When Y<sub>4</sub>AsTe<sub>3</sub> [Cmmm] is calculated with GGA-PBEsol, the E<sub>surf</sub> for the lowest-energy termination of the most easily formed face is 0.35 J/m^2 and the WF of the most easily formed facet in its most stable termination is 3.10 eV.

When CdZnSe2 [P-4m2] is calculated with r²SCAN, the ρ<sub>calc</sub> is 5.44 g/cc, the energy relative to competing phases is 15 meV per atom and the cohesive energy of the solid is 2.69 eV per atom.